Crystal  Symmetry  System  Functional  Remark  Result  observed
Be2CaGe2  P4/nmm  neutral v_Ge (5-fold site), 30-atom cell  LDA  -  mean density of states in a window of roughly ±0.4 eV centred on EF 0.160 states/eV per atom  -
Zn4Ni3Cu  I4/mmm  -  PET-OMat-S (machine-learned potential)  -  formation energy from the elements -0.21 eV/atom  -
PbAuY  F-43m  neutral Au_Y, 24-atom cell, from the pure elements  PET-MAD-S 1.6 (machine-learned potential)  -  E_f 3.65 eV  -
Cd2P3Cl  C2/c  -  PBEsol  -  max. Γ phonon freq. (computed cell) 466.8 cm⁻¹  -
gamma-germanium nitride  -  Ga_Ge (4-fold site), 1 in 12  LDA  -  energy of substitution 0.78 eV  -
AlGa3As4  Cm  Ge_Ga (site 1 of 3), 1 in 12  PBE  -  unit-cell edge length a 15.10 Å; unit-cell parameter b 4.083 Å; c lattice constant 7.067 Å; average distance from the impurity site to the 4 nearest atoms 2.537 Å; change in average atomic volume 0.739 %  -
MoTaS2Se2  R3m  -  optB88-vdW  -  mean density of states in a window of roughly ±0.4 eV centred on EF 0.349 states/eV per atom  -
bismuth phosphate (BiPO4)  Cmcm  -  r2SCAN  -  unit-cell edge length a 6.993 Å; unit-cell parameter b 6.385 Å; c lattice constant 7.184 Å; theoretical density 6.293 g/cm³; avg. NN distance rNN 1.681 Å; smallest interatomic separation 1.531 Å  BiPO4 (P21/m): density = 6.323 g/cm³
Sb4Se3Te3  C2/m  -  PBE  doubtful  G_Hill 11.65 GPa; E_VRH 28.40 GPa; Poisson's ratio from the Hill-averaged bulk and shear moduli 0.219; longitudinal acoustic velocity (polycrystalline average) 2.374 km s⁻¹; transverse acoustic velocity vT in polycrystalline form 1.424 km s⁻¹; θD from the mean sound velocity 147.8 K  -
AlGa5P3As3  Pm  Bi_As (site 2 of 3), 1 in 6  PET-OMat-S (machine-learned potential)  -  energy of substitution 1.53 eV  -
(010)-oriented HfZnNa2O4 surface  C2/m  7.8 Å film  HSE06@PBE  -  IP 5.44 eV  -
HfCo2Si2  I4/mmm  Fe_Co, 10% Fe  PBEsol  -  mean density of states in a window of roughly ±0.4 eV centred on EF 0.549 states/eV per atom  -
güggenite (Cu2MgO3)  -  (010) surface plane, 4.8 Å film  PBE  -  vacuum work function 5.54 eV  -
(0001)-oriented eta-Ni3Ti surface  P6_3/mmc  14.4 Å film  PBEsol  -  avg. NN distance rNN 2.454 Å; extent of the slab's atomic coordinates along the surface normal 12.25 Å; smallest interatomic separation 2.412 Å  -
Cd2ZnMg3S3Se3  P31m  -  SevenNet-l3i5+D3(BJ) (machine-learned potential)  -  formation energy from the elements -1.01 eV/atom  -
GeSi3  C2  Sb_Ge, 12.5% Sb  GFN1-xTB (tight binding)  -  mean density of states in a window of roughly ±0.4 eV centred on EF 0.228 states/eV per atom  -
MnBa2O3  C2/c  neutral O_i, 24-atom cell, from the pure elements  r2SCAN+rVV10  not the ground state; doubtful: it includes the strain energy of another functional's geometry  E_f -2.87 eV  -
Ba4Se3S  Pm-3m  -  PBEsol+D3  -  cell volume per atom 33.9 Å^3/atom  -
(110)-oriented NiCoSi4 surface  I4_1/amd  5.7 Å film  PBEsol  -  avg. NN distance rNN 2.293 Å; extent of the slab's atomic coordinates along the surface normal 3.842 Å; smallest interatomic separation 2.267 Å  -
GaIn3P2As2  Pmm2  neutral v_As (next to 4 In), 32-atom cell, from the pure elements  MACE-MPA-0+D3(BJ) (machine-learned potential)  -  E_f 1.72 eV  -
CdPbTe2  R-3m  -  PBEsol  doubtful  mean density of states in a window of roughly ±0.4 eV centred on EF 0.159 states/eV per atom  -
SnSi7C8  Pm  -  PBE  -  mean high-frequency relative permittivity 7.482; direction-averaged n(0) 2.735  -
HgCo2Ti  Fm-3m  -  RPBE  doubtful: it includes the strain energy of another functional's geometry  formation energy from the elements -0.08 eV/atom  -
hexagonal GaTe  P63/mmc  sheet, 4 layers  LDA  -  electron affinity χ 4.58 eV  -
Zr3HfSn2Ba2O12  Cm  -  PBE  -  cell volume per atom 15.0 Å^3/atom  -
(110)-oriented Zr2CO surface  P4/mmm  9.2 Å film  r2SCAN  -  vacuum work function 2.59 eV  -
(11-20)-oriented In3PAsSb surface  P3m1  6.6 Å film  PBE  -  avg. NN distance rNN 2.654 Å; extent of the slab's atomic coordinates along the surface normal 5.327 Å; smallest interatomic separation 2.546 Å  -
Ag3Au  P6_3/mmc  Pd_Au, 1 in 6  PBEsol  doubtful  energy of substitution 0.05 eV  -
tellurium (Te)  Pm-3m  (001) surface plane, 19.2 Å film  PBEsol  doubtful: it includes the strain energy of another functional's geometry  surface energy 0.31 J/m²  -
(010)-oriented Ni2GeSi surface  P2_1/m  5.1 Å film  PBE  -  mean density of states in a window of roughly ±0.2 eV centred on EF 0.462 states/eV per atom  -
(11-20)-oriented AlBNAs surface  R3m  9.8 Å film  PBEsol  -  electron affinity χ 4.08 eV  -
(0001)-oriented β-silicon nitride surface  -  4.4 Å film  PBE0@PBE  -  calculated minimum direct band gap 3.573 eV  bulk Si3N4 (γ, spinel, Fd-3m): band gap = 5.05 eV